Formula  Space group  Functional  Result
Ba8Ni3Ta4O24  R-3m  r2SCAN+U  G-modulus 41 GPa; elastic modulus (E) 110 GPa
ordered In2Se2.5S0.5  Imm2  r2SCAN+rVV10  calculated density 5.54 g/cc; E_hull (compound itself excluded from the hull) 13 meV atom⁻¹; cohesive energy Ec 3.39 eV per atom
Ta2CuAl3  P6_3/mmc  DFT (r2SCAN)  magnetic moment 0.00 Bohr magnetons per atom
LiBiTeI2(0001) surface  P3m1  r2SCAN+rVV10  surface energy γ 0.11 J m⁻²